Within DFT (LDA), a rutile-type TiO₂–SnO₂ superlattice with (110) interfaces (3 and 1 cation planes in turn, stress-free, space group P1, the ideal rutile cell's axes a ≤ b, single domain at 0 K and fixed strain) (remark: the same calculation in r2SCAN+rVV10 missed its lab check; the rutile cell can't hold a distortion that may lower it; the cell is polar, so this may be a frozen ferroelectric's response; undoped rutile TiO2 comes out much too soft) is found to have a smallest principal value of the zero-frequency dielectric tensor of 45.2, a second-largest eigenvalue of the total (electronic + ionic) dielectric tensor of 53.0 and a largest eigenvalue of the static dielectric tensor of 560. Within DFT-PBEsol, perovskite SrHfO3 with 2 interstitial H and 1 Sr vacancy in 8 formula units (lowest arrangement found, stress-free, space group Pm, pseudocubic axes a ≤ b ≤ c, single domain at 0 K and fixed strain) (remark: the same calculation in r2SCAN+rVV10 missed its lab check) is found to have a smallest principal value of the zero-frequency dielectric tensor of 26.4, a second-largest eigenvalue of the total (electronic + ionic) dielectric tensor of 27.8 and a largest eigenvalue of the static dielectric tensor of 30.1.